Simulation summary

Q: What does r²SCAN+rVV10 give for an O atom (bonded to N, and to Hf of the surface) of intact adsorbed N2O on amorphous HfO2 bearing 6.7 fluorine atoms per square nanometer (surface coverage 0.84 nm⁻²) (remark: one small patch, and a learned potential made the glass; the surface is metastable, as it has a lower form)?
A: The oxygen–nitrogen bond length is 1.19 angstrom, the O–Hf bond length to the surface is 2.43 angstrom and the height relative to the topmost heavy atom of the surface before adsorption is -0.2 angstrom.